Compound, Symmetry, Method, Remark, Mixing energy relative to ZnSe and ZnO in the F-43m structure [meV/atom]
Zn2SeO, P-4m2, PET-MAD-S 1.6 (machine-learned potential), doubtful: the cell and its end members may not have kept one structure, 184.7